Q: What does rev-vdW-DF2 give for OBO_ads on rhodium (211)?
A: The minimum adsorbate–surface O–Rh distance is 2.04 angstrom, the minimum adsorbate–surface B–Rh distance is 2.36 angstrom and the r_max(O–B), adsorbate-internal bonds is 1.39 angstrom.